{"formula": "TiO2(101) (anatase structure)/Rh(111) interface", "xc": "r²SCAN+rVV10", "equilibrium interfacial distance d0 [angstrom]": 1.87}
{"formula": "ZnF2(110) (rutile structure)/Ni(111) interface", "xc": "r²SCAN+rVV10", "equilibrium interfacial distance d0 [angstrom]": 1.91}
{"formula": "TiSi(001) (FeB structure)/Pd(111) interface", "xc": "r²SCAN+rVV10", "equilibrium interfacial distance d0 [angstrom]": 1.44}
{"formula": "Al2O3(100) (β-gallia structure)/Ni(001) interface", "xc": "r²SCAN+rVV10", "equilibrium interfacial distance d0 [angstrom]": 2.16}
{"formula": "Ta3N5(011) (pseudobrookite structure)/Zn(0001) interface", "xc": "r²SCAN+rVV10", "equilibrium interfacial distance d0 [angstrom]": 1.32}
{"formula": "CaTiO3(001) (orthorhombic perovskite structure)/Os(0001) interface", "xc": "r²SCAN+rVV10", "equilibrium interfacial distance d0 [angstrom]": 1.69}
{"formula": "PdSi(011) (MnP structure)/Re(0001) interface", "xc": "r²SCAN+rVV10", "equilibrium interfacial distance d0 [angstrom]": 1.92}
{"formula": "LiTaO3(11−20) (lithium niobate structure)/Cu(111) interface", "xc": "r²SCAN+rVV10", "equilibrium interfacial distance d0 [angstrom]": 1.72}
{"formula": "TiO2(001) (brookite structure)/Cu(111) interface", "xc": "r²SCAN+rVV10", "equilibrium interfacial distance d0 [angstrom]": 1.96}
{"formula": "Sr-terminated SrSnO3(010) (orthorhombic perovskite structure)/W(110) interface", "xc": "r²SCAN+rVV10", "equilibrium interfacial distance d0 [angstrom]": 2.25}
{"formula": "Cu(111) on Y-ended YB2(11−21) (aluminium diboride structure)", "xc": "r²SCAN+rVV10", "equilibrium interfacial distance d0 [angstrom]": 1.87}
{"formula": "MgSiN2(100) (β-NaFeO2 structure)/Sn(100) interface", "xc": "r²SCAN+rVV10", "equilibrium interfacial distance d0 [angstrom]": 2.33}